Computed values

Ge₈S₄Se₃Te (Cm) was studied in PET-MAD-S 1.6 (machine-learned potential) (remark: doubtful: it includes the strain energy of another functional's geometry), where its formation energy referenced to the Pmn21 phases of Ge₂SSe and Ge₂STe equals 5.234 meV/atom.